Cu₄ZnAl (space group C2/m) was studied in DFT-PBEsol, where its unit-cell edge length a equals 8.277 Å, its cell length b equals 3.478 Å, its lattice constant c equals 5.331 Å, its mass density equals 7.923 g/cc, its mean nearest-neighbor separation equals 2.544 Å and its conventional unit-cell parameter β equals 108.8 deg. Within DFT-PBEsol, Fe2Pt (space group C2/m) is found to have a density of states within about 0.2 eV of the Fermi energy of 0.847 states/eV per atom, a spin polarisation near the Fermi level of -43.22 % and a largest on-site spin moment of 2.809 Bohr magnetons.